Compound  Symmetry  Case  Theory  Remark  Result  experimental value
TiVO4  Cmmm, no. 65  -  GGA-PBE  -  total magnetic moment per atom 0.17 μB/atom  -
rock-salt CaO(1 1 0) surface  -  d_slab = 3.4 Å  PBE0@PBE  -  calculated energy band gap 4.43 eV  bulk CaO (Fm-3m): band gap = 6.9 eV (direct, from optical data)
ZnSnN2(1 0 0) surface  Pca21, no. 29  d_slab = 14.8 Å  HSE06 hybrid DFT  -  calculated energy band gap 0.65 eV  -
BO2N  Pmm2, no. 25  -  HSE06@PBE  -  calculated E_g^dir 2.453 eV  -
Na2PbO2  P212121  neutral O vacancy (next to 5 Na and 1 Pb), 40-atom cell  PBEsol0  doubtful  calculated max. energy gap near E_F 2.048 eV  -
Fe(1 1 1) surface  Fm-3m, no. 225  d_slab = 5.9 Å  revPBE  -  average DOS within approximately ±0.2 eV of the Fermi level 1.671 states/eV per atom; spin polarization ratio near the Fermi energy 42.69 %; maximum spin magnetic moment on a single atom 1.415 μ_B  -
ordered Sn0.5Si0.5O2  -  (010) thin film, film thickness ca. 9 Å, Miller indices {100} in the underlying tetragonal lattice, Se substitution at the outermost O positions  PW91  -  ionization energy 5.50 eV  -
CoAs  Pnma, no. 62  -  r2SCAN+rVV10  -  average DOS within approximately ±0.4 eV of the Fermi level 0.433 states/eV per atom; spin polarization ratio near the Fermi energy 23.85 %; maximum spin magnetic moment on a single atom 0.367 μ_B  -
SbI3Cl3F5  P1, no. 1  -  DFT-LDA  doubtful: it includes the strain energy of another functional's geometry  enthalpy of mixing ΔH_mix from the P-1 end members SbI3Cl8 and SbI3F8 42.39 meV/atom  -
RuNi  -  (100) thin film, around 8 Å thick, {111} surface in the parent cubic setting, substitutional Rh on the outermost Ni sites  GGA-PBE  -  calculated energy band gap 0.00 eV  -
wurtzite BeTe  P63mc  neutral Be vacancy, 48-atom cell  GGA-PBEsol  doubtful  total magnetic moment per cell 0.498 μ_B; maximum spin magnetic moment on a single atom 0.030 μ_B  -
Si2CGe  R3m, no. 160  B atom occupying a C lattice site, 1 of 7 replaced  TPSS  doubtful  average DOS within approximately ±0.4 eV of the Fermi level 0.197 states/eV per atom  -